Computed values

At the r2SCAN+rVV10 level, Cu_6 on TiN(111):NH, with NH in all sites of the next N layer (remark: an idealized termination; this method missed its lab check; reactions weren't searched for, so a lower one may exist) shows an energy of a form that breaks surface bonds, relative to the lowest intact form of -0.79 eV.
At the r2SCAN+rVV10 level, a 3-atom Re cluster on α-cristobalite SiO2(101) with 4.9 F per nm² (remark: this method missed its lab check; reactions weren't searched for, so a lower one may exist) shows an energy of a form that breaks surface bonds, relative to the lowest intact form of -2.91 eV.